Calculated properties

DFT (r2SCAN) run on cubic intermetallic VPt3 (Pm-3m) finished: density of states within about 0.2 eV of the Fermi level = 0.917 states/eV per atom, mean Fermi velocity = 3.117 10⁵ m/s, spin polarisation near the Fermi level = 58.83 %, largest spin moment on one atom = 1.720 μB; vs experimental value: VPt3 (phase not stated): ordered moment 1 μB (for V, 1.7 K, atomically ordered)
DFT (r2SCAN) run on monoclinic S2 Se3 Te1 Zn6 (Pm), neutral vacant S site (VS) (site 2 of 2), 24 atoms/cell finished: theoretical widest gap near the Fermi level = 1.339 eV, theoretical gap between filled and empty levels = 1.339 eV
DFT (PBEsol) run on tetragonal CaRuO3 (calcium ruthenium oxide) (I4/mcm) finished: density of states within about 0.4 eV of the Fermi level = 0.678 states/eV per atom, spin polarisation near the Fermi level = -10.49 %, largest spin moment on one atom = 0.163 μB
DFT (PBE) run on tetragonal Ge1 P4 Si1 Zn2 (I-4) finished: mean electronic relative permittivity = 11.34, long-wavelength refractive index (mean over directions) = 3.368
AM05 run on Ru, film, in (10-10) orientation,, approx. thickness 12 Å, Ir instead of the outermost Ru finished: work function = 5.3 eV
RPBE+D3 run on Sn2SeSTe2, sheet finished: work function = 5.1 eV
DFT (r2SCAN) run on WMoS3Se (Cm), sheet, 1 layer finished: hole mass (harmonic mean over directions) = 0.514 m_e
r2SCAN+D3(BJ) run on rhombohedral S1 Sb2 Te2 (R3m), 2D form, 3-layer stack (remark: doubtful: it includes the strain energy of another functional's geometry) finished: cleavage energy = 0.4 J/m²
SevenNet-l3i5 (machine-learned potential) run on (110)-oriented B1 PbSe surface, 10.9 Å thick film finished: surface energy = 0.4 J/m²
DFT (r2SCAN) run on Ag5CuSn6 (R-3) finished: volume = 22 Å³ per atom
PET-OMat-S (machine-learned potential) run on (100)-oriented tetragonal In5 P4 Sb1 surface (I-4m2), 8.5 Å thick film finished: surface energy = 0.5 J/m²
MACE-MPA-0 (machine-learned potential) run on monoclinic As2 Ga1 In3 P2 (Pm), neutral vacant As site (VAs) (next to 1 Ga and 3 In), 32-atom supercell, elemental reference states finished: formation energy = 1.6 eV